CuZnCr4S8 (F222) | GGA-PBEsol | lattice constant a: 9.777 Å | lattice constant b: 9.777 Å | lattice constant c: 9.778 Å
C1 V2 (No. 164), Se incorporated on the C sublattice, 1 in every 9 substituted | r²SCAN | lattice constant a: 2.936 Å | lattice constant c: 4.536 Å | mean distance from the doped site to its 6 nearest neighbours: 2.254 Å | change in volume per atom: 4.997 %
Ag2 S3 Sn1 Te1 Zn1 (No. 1), Se incorporated on the S sublattice (site 2 of 2), 1 in every 15 substituted | r²SCAN | lattice constant a: 5.666 Å | lattice constant b: 5.674 Å | lattice constant c: 7.368 Å | mean distance from the doped site to its 4 nearest neighbours: 2.593 Å | change in volume per atom: 0.686 %
Ag1 Al2 Cu1 Se4 (No. 121) | r²SCAN | lattice constant a: 5.595 Å | lattice constant c: 11.77 Å | density: 4.878 g/cm³ | mean distance to the nearest neighbour: 2.444 Å | shortest distance between two atoms: 2.420 Å
ordered Cd0.75Zn0.25S0.5Te0.5 (No. 6) | r²SCAN | lattice constant a: 6.100 Å | lattice constant b: 4.320 Å | lattice constant c: 8.605 Å
3R-NbSe2 (R3m), Ta substituting for Nb, 25% Ta | r2SCAN+D3(BJ) | lattice constant a: 3.462 Å | lattice constant c: 19.17 Å | mean distance from the doped site to its 6 nearest neighbours: 2.584 Å | change in volume per atom: 0.330 %
O8 W2 Zr1 (No. 31), La incorporated on the Zr sublattice, 1 in every 4 substituted | r²SCAN | lattice constant a: 6.049 Å | lattice constant b: 7.307 Å | lattice constant c: 9.307 Å | mean distance from the doped site to its 6 nearest neighbours: 2.378 Å | change in volume per atom: 3.248 %
Ge2 Na2 O7 Zr1 (No. 2), S incorporated on the O sublattice (site 4 of 7), 1 in every 14 substituted | HSE06 | lattice constant a: 5.635 Å | lattice constant b: 6.836 Å | lattice constant c: 9.734 Å | mean distance from the doped site to its nearest neighbour: 2.154 Å | change in volume per atom: 7.029 %
orthorhombic MgGeN2 (Pna21), Sc substituting for Ge, 1 in 8 | r²SCAN | lattice constant a: 5.583 Å | lattice constant b: 6.647 Å | lattice constant c: 5.178 Å | mean distance from the doped site to its 4 nearest neighbours: 2.059 Å | change in volume per atom: 2.345 %
Hf1 Pt9 Sn2 (No. 123) | r²SCAN | lattice constant a: 4.014 Å | lattice constant c: 12.09 Å
Bi1 Li1 Sr1 (No. 129), Cd incorporated on the Li sublattice, 1 in every 8 substituted | r²SCAN | lattice constant a: 4.839 Å | lattice constant c: 7.643 Å | mean distance from the doped site to its 4 nearest neighbours: 3.054 Å | change in volume per atom: 1.381 %
c-BAs, Sn incorporated on the B sublattice, 1 in every 27 substituted | r²SCAN | lattice constant a: 4.840 Å | mean distance from the doped site to its 4 nearest neighbours: 2.427 Å | change in volume per atom: 3.381 %